Computed values

r2SCAN on r2SCAN+rVV10 geometries run on Al_Hf–V_O complex at the 180° (100) domain wall in orthorhombic Pca2_1 HfO2, with the tetragonal pattern reversed and the polar layers in register, charge +1, defect at (0, 0, 0) and (0.25, -0.25, 0.25) of the non-polar parent's cell, 3-fold O site, one defect per 51 Å² of wall (remark: not checked against measurements; the defect changes its form as the wall passes; uncorrected for its images' field, which can attract the wall) finished: energy difference between the two domains (absolute value) = 0.015 eV
PBEsol on r2SCAN+rVV10 geometries run on Y_Hf–V_O complex at the 180° (010) domain wall in orthorhombic Pca2_1 HfO2, X2^- mode keeps its sign across the DW, polar layers unshifted, q = +1, pair at (0, 0, 0) and (0.25, -0.25, 0.25) in the nonpolar reference cell, O_3c site, 1 pair/53 Å² of DW (remark: not checked against measurements; uncorrected for its images' field, which can attract the wall) finished: energy difference between the two domains (absolute value) = 0.070 eV